Calculated properties

| Crystal | Symmetry | Case | Method | Remark | Result |
|---|---|---|---|---|---|
| hexagonal Mg2Ni | - | +2.4% equibiaxial strain in (10-10), other strain components zero | PET-OMAD-S (machine-learned potential) | - | total energy per atom referenced to zero strain 8.786 meV atom⁻¹; average in-plane stress (tensile positive) 3.342 GPa |
| GaN4Sc3 | R-3m, No. 166 | - | r2SCAN | - | computed minimum vertical band gap 1.965 eV |
| AlN2Nb | P-3m1, No. 164 | biaxially strained by -2.4% in the (0001) plane | r2SCAN | without LO-TO splitting | maximum zone-center phonon frequency (no LO-TO splitting) 754 cm^-1 |
| AlNb4Te8 | F-43m, No. 216 | +3% equibiaxial strain in (111), other strain components zero | optB88-vdW | - | mean density of states in a window of roughly ±0.4 eV centred on EF 0.595 states/eV per atom; total energy per atom referenced to zero strain 17.32 meV atom⁻¹; average in-plane stress (tensile positive) 3.341 GPa |
| Zr2WVO8 | Cmmm | -1.5% biaxial strain in the (001) plane, other dimensions held | MACE-MPA-0 (machine-learned potential) | - | average in-plane stress (tensile positive) -5.840 GPa |
| AlBiO3 | R3m, No. 160 | under 2.5 GPa | HSE06@PBE | - | computed E_gap 3.95 eV |
| CdSeSnTe | R3m, No. 160 | - | PET-OMAD-S (machine-learned potential) | - | bulk modulus K 52 GPa |
| MoN2Ti | Cc, No. 9 | - | PBEsol | - | volume per atom 9.6 Å^3/atom |
| O6Pb2ScTa | Pmm2, No. 25 | ε_[100] = -1%, uniaxial | SevenNet-0 (machine-learned potential) | - | total energy per atom referenced to zero strain 0.700 meV atom⁻¹; tension-positive uniaxial stress -1.489 GPa |
| In3Al2BN6 | P31m | - | GW (G0W0 from PBE) | - | computed minimum vertical band gap 1.432 eV |
| Pt6SiSn | P4/mmm, No. 123 | under 1.5 GPa | PBEsol | - | lattice constant a 3.936 angstrom; lattice parameter c 7.831 angstrom; calculated density 18.03 g/cm^3; mean nearest-neighbour (NN) spacing 2.722 angstrom; average distance from the Sn site to its 12 nearest neighbors 2.829 angstrom |
| CaCdO2 | P4/mmm | - | LDA | - | volume per atom 12.8 Å^3/atom |
| AsNbO6Pb | P312, No. 149 | - | PBE | - | lowest optical-branch frequency at the BZ center (negative for an imaginary mode) -50.41 cm^-1 |
| SnPb2Si3Ge6 | P31m | -2.4% biaxial strain in the (0001) plane, other dimensions held | r2SCAN | without LO-TO splitting | maximum zone-center phonon frequency (no LO-TO splitting) 370 cm^-1 |
| SnSi4C5 | R3m | - | PET-OMat-S (machine-learned potential) | - | bulk modulus K 178 GPa |
| AsGaP2Sb2 | P3m1, No. 156 | - | PBE | - | calculated density 4.070 g/cm^3; mean nearest-neighbour (NN) spacing 2.536 angstrom; lattice constant a 3.864 angstrom; lattice parameter c 14.21 angstrom; average distance from the Sb site to its 4 nearest neighbors 2.937 angstrom |